Simulation summary

an extra Ir atom in organosilicate glass (SiCOH) with one methyl group to each Si, charge 0, mean over cells
functional: r²SCAN
remark: the glass is a bond-switching model; a saddle is unconfirmed
QTAIM charge of Ir at the transition state of migration: 0.17 e
total spin moment at the transition state (TS) of the hop: 1 μB
distance between Ir and the closest neighboring atom in the activated state of migration: 1.56 Å
strain energy of the glass at the transition state of migration: 5.48 eV

ZrSi2 (Cmcm), Ir migration by the vacancy mechanism, on Si's site, paired with a vacancy of Si, axes c < a < b
functional: r²SCAN
Bader charge on Ir in the most stable configuration: -1.34 e
Ir magnetic moment in the lowest-energy configuration: 0 μB
defect-induced volume change upon relaxation, lowest-energy state: -3.0 Å³
closest Ir-Si contact in the lowest-energy structure: 2.51 Å
closest Ir-Zr contact in the lowest-energy structure: 2.82 Å

clean Ir(111), surface Ir atom (bonded to 9 Ir, and to Mo of the adsorbate; 0.1 Å above the adsorbate-free surface's top heavy atom) beside the adsorbed product of the step MoCl5 → MoCl4* + Cl*, coverage 0.98 per nm²
functional: r2SCAN on r2SCAN+rVV10 geometries
remark: the product may have lower forms
Bader atomic charge q(Ir) in the electronic ground state: -0.24 e
Bader charge of Ir with the core hole (hole charge included): -0.39 e

additional iridium atom in the amorphous SrTiO₃ matrix, charge -1, mean over cells' lowest sites
functional: r²SCAN
remark: a learned potential made the glass
QB(Ir): -0.46 e
total magnetic moment: 0.0 μB

Nb (Im-3m), Ir migration by the vacancy mechanism, on Nb's site, paired with a vacancy of Nb
functional: r²SCAN
net Bader charge of the Ir atom in the transition state: -1.67 e
magnetic moment of Ir at the transition state: 0 μB
relaxation volume at the saddle point: -11.7 Å³
shortest Ir-Nb interatomic distance at the saddle point: 2.74 Å

extra iridium atom in compacted amorphous SiO₂, charge 0, mean over cells
functional: r²SCAN
remark: the glass is a bond-switching model
QTAIM charge of Ir at the transition state of migration: -0.07 e
total spin moment at the transition state (TS) of the hop: 1 μB
distance between Ir and the closest neighboring atom in the activated state of migration: 2.06 Å
strain energy of the glass at the transition state of migration: 3.68 eV

additional iridium atom in the amorphous Sc₂O₃ matrix, charge 0, mean over cells' lowest sites
functional: r²SCAN
remark: a learned potential made the glass
QB(Ir): -0.06 e
total magnetic moment: 1 μB